Simulation summary

- the reaction Ru(CO)4* → Ru(CO)3* + CO* on Ru(0001) precovered with 3.9 H per nm², 1.02 nm² cell: RPBE//rev-vdW-DF2 (remark: a ligand is bound by another atom than usual; an adsorbed state may be short-lived; the search may have missed a lower arrangement of the layer; an earlier saddle may be higher; the top lies below the separated reactants or products) activation barrier from the adsorbed reactant -0.13 eV